HfCp(NMe2)3 adsorbed on bare β-Si3N4(0001), coverage 0.67 per nm², reacted: split into HfC11H22N3 (on N and Si) and H (on N), 1 C-H bond opened | HSE06-D3//r²SCAN+rVV10 (remark: not checked against measurements; the surface is metastable, as it has a lower form; other products may be lower) | reactive adsorption energy from the gas (negative if exothermic) -6.70 eV
hexafluoroacetylacetone (enol) adsorbed on Ge(100)-(2×1), with one OH and one H on each dimer, and every OH on the same side of the row, coverage 0.78 per nm², reacted: C5H3O3F6 (with OH from the surface, on Ge) | HSE06-D3//r²SCAN+rVV10 (remark: not checked against measurements; other products may be lower) | reactive adsorption energy from the gas (negative if exothermic) -0.91 eV